DFT results

tetragonal Zr4TiC5 (I4/mmm), (1 1 0)-oriented surface, 9.2 Å thick layer / EV93 / electronic DOS in a window of about ±0.2 eV centered on the Fermi energy 0.152 states/eV per atom
monoclinic BaAgF6 (C2/m), (0 1 0)-oriented surface, 11.5 Å thick layer / hybrid DFT (HSE06) / computed band gap 0.00 eV